Calculated properties

harmonic transition-state theory on optB88-vdW//rev-vdW-DF2 predicts that MoO2I2(ads) → MoOI2(ads) + O(ads) on Mo(321) at a NH precoverage of 12.6 nm⁻² (slab cell with a surface area of 1.11 nm²) (remark: the same calculation in rev-vdW-DF2 missed its lab check on clean surfaces' barriers; it may split as it lands; the barrier may be too high, as the path starts above the reactants' lowest state; the layer rearranges into a higher form than its reference, and a lower one may exist; may be too fast, as any rise to the separated fragments isn't counted) has a lg(k_fwd/s⁻¹) at 200 °C of 0.3, a lg(k_fwd/s⁻¹) at 300 °C of 2.4 and a lg(k_fwd/s⁻¹) at 400 °C of 3.8. harmonic transition-state theory on optB88-vdW//rev-vdW-DF2 predicts that the reaction NiCp(NO)* → Ni(Cp)* + NO* on Al-terminated NiAl(100) (remark: the same calculation in rev-vdW-DF2 missed its lab check on barriers; an adsorbate's ring lies on the surface, and has nearly left its metal; it probably has a faster way to split; no saddle, as the path falls straight to the products) has a lg(k_fwd/s⁻¹) at 200 °C of 13.0, a lg(k_fwd/s⁻¹) at 300 °C of 13.1 and a lg(k_fwd/s⁻¹) at 400 °C of 13.1. harmonic transition-state theory on optB88-vdW//rev-vdW-DF2 gives the reaction SiH3N(CH3)2* → N(CH3)2* + SiH3* on Ni/Si-terminated NiSi(111) precovered with 1.9 dmap per nm² (1.54 nm² cell, dmap: 1-dimethylamino-2-propoxide) (remark: the same calculation in rev-vdW-DF2 missed its lab check on clean surfaces' barriers; an adsorbed state may be short-lived; the layer has a lower arrangement that the search missed; may be too fast, as any rise to the separated fragments isn't counted) a lg(k_fwd/s⁻¹) at 200 °C of 8.9, a lg(k_fwd/s⁻¹) at 300 °C of 9.6 and a lg(k_fwd/s⁻¹) at 400 °C of 10.2. harmonic transition-state theory on r2SCAN+rVV10//rev-vdW-DF2 predicts that the reaction Ru(C6H6)(chd)* + O* → Ru(C6H6)* + cyclo[CH(O)CH2CH2CHCHCH]* on Ru(10-15) (chd: 1,3-cyclohexadiene) (remark: the same calculation in rev-vdW-DF2 missed its lab check on barriers; an adsorbate's ring lies on the surface, and has nearly left its metal; only an estimate, as no saddle converged) has a lg(kf/s⁻¹) at 200 °C, site-normalised, unit coverages of -9.8, a lg(kf/s⁻¹) at 300 °C, site-normalised, unit coverages of -5.6 and a lg(kf/s⁻¹) at 400 °C, site-normalised, unit coverages of -2.7. harmonic transition-state theory on rev-vdW-DF2 gives the surface reaction cyclo[CH(CH3)CH2CH2CH2CH2](ads) → cyclo[C(CH3)CH2CH2CH2CH2](ads) + H(ads) on ScSi(010) with Sc/Si termination (cell with c < a < b) (remark: this method missed its lab check on barriers) a lg(k_fwd/s⁻¹) at 200 °C of 3.1, a lg(k_fwd/s⁻¹) at 300 °C of 4.7, a lg(k_fwd/s⁻¹) at 400 °C of 5.9, a log10 of the reverse rate coefficient in s⁻¹ per surface site at 300 °C, for unit coverages of the reacting species of 3.9 and a log₁₀ of the surface reaction probability per collision from the gas phase at 300 °C of -7.1. harmonic transition-state theory on r2SCAN+rVV10//rev-vdW-DF2 gives cleavage of iodine from surface-bound SiFI3, with SiFI2 and I both staying adsorbed, on Mo5Si3(110) terminated by silicon (remark: the same calculation in rev-vdW-DF2 missed its lab check on barriers) a lg(k_fwd/s⁻¹) at 200 °C of 10.3, a lg(k_fwd/s⁻¹) at 300 °C of 10.7, a lg(k_fwd/s⁻¹) at 400 °C of 10.9, a log10 of the reverse rate coefficient in s⁻¹ per surface site at 300 °C, for unit coverages of the reacting species of -6.9 and a log₁₀ of the surface reaction probability per collision from the gas phase at 300 °C of -0.4. harmonic transition-state theory on r2SCAN+rVV10//rev-vdW-DF2 predicts that the reaction HCOOH* → HCO* + OH* on Ir(211) precovered with 1.6 hfac per nm² (1.82 nm² cell, hfac: hexafluoroacetylacetonate) (remark: the same calculation in rev-vdW-DF2 missed its lab check on clean surfaces' barriers; the barrier may be too high, as the path starts above the reactants' lowest state) has a lg(k_fwd/s⁻¹) at 200 °C of 2.1, a lg(k_fwd/s⁻¹) at 300 °C of 3.8, a lg(k_fwd/s⁻¹) at 400 °C of 5.0 and a log10 of the reverse rate coefficient in s⁻¹ per surface site at 300 °C, for unit coverages of the reacting species of -1.5. harmonic transition-state theory on RPBE//rev-vdW-DF2 predicts that Al(CH3CH(CH2)CH3)2Cl(a) → Al(CH3CH(CH2)CH3)2(a) + Cl(a) on Al-terminated D0_23-type ZrAl3(110) has a lg(k_fwd/s⁻¹) at 200 °C of 12.2, a lg(k_fwd/s⁻¹) at 300 °C of 12.3, a lg(k_fwd/s⁻¹) at 400 °C of 12.4, a log10 of the reverse rate coefficient in s⁻¹ per surface site at 300 °C, for unit coverages of the reacting species of 9.6 and a log₁₀ of the surface reaction probability per collision from the gas phase at 300 °C of -5.7. harmonic transition-state theory on rev-vdW-DF2 predicts that the surface dissociation step CH3NH* + * → CH2NH* + H* on Al/Ru-terminated RuAl(110) (remark: this method missed its lab check on barriers) has a lg(k_fwd/s⁻¹) at 200 °C of 9.0, a lg(k_fwd/s⁻¹) at 300 °C of 9.6, a lg(k_fwd/s⁻¹) at 400 °C of 10.1 and a log10 of the reverse rate coefficient in s⁻¹ per surface site at 300 °C, for unit coverages of the reacting species of 4.7. harmonic transition-state theory on optB88-vdW//rev-vdW-DF2 predicts that the reaction Si3H8* → SiH3SiH2* + SiH3* on Si-terminated Mo3Si(110) precovered with 14.8 F per nm² (1.35 nm² cell) (remark: the same calculation in rev-vdW-DF2 missed its lab check on clean surfaces' barriers; the surface itself rearranges; the layer rearranges into a lower form than its reference; it may split as it lands; the layer has a lower arrangement that the search missed; counts from the reactant's rearranged layer; the top may be too high, as its layer is in a higher form than the reactant's; may include a further rebuilding of the surface; the barrier may be too low, as DFT didn't follow the whole path; an earlier saddle may be higher) has a lg(k_fwd/s⁻¹) at 200 °C of -23.9, a lg(k_fwd/s⁻¹) at 300 °C of -17.9 and a lg(k_fwd/s⁻¹) at 400 °C of -13.7. harmonic transition-state theory on rev-vdW-DF2 gives the Al(CH3)2ClI* → Al(CH3)2Cl* + I* step on a η2-CuAl(001) slab with Al/Cu termination, Miller indices referred to axes b < c < a (remark: this method missed its lab check on barriers) a lg(k_fwd/s⁻¹) at 200 °C of 8.3, a lg(k_fwd/s⁻¹) at 300 °C of 9.1, a lg(k_fwd/s⁻¹) at 400 °C of 9.6 and a log10 of the reverse rate coefficient in s⁻¹ per surface site at 300 °C, for unit coverages of the reacting species of 6.2. harmonic transition-state theory on r2SCAN+rVV10//rev-vdW-DF2 gives the reaction cyclo[CH2CHCHCHCHCHCHCH]* → cyclo[CCHCH2CHCHCHCHCH]* + H* on Rh(100) (remark: the same calculation in rev-vdW-DF2 missed its lab check on barriers) a lg(k_fwd/s⁻¹) at 200 °C of 7.7, a lg(k_fwd/s⁻¹) at 300 °C of 8.7, a lg(k_fwd/s⁻¹) at 400 °C of 9.4 and a log10 of the reverse rate coefficient in s⁻¹ per surface site at 300 °C, for unit coverages of the reacting species of 8.4.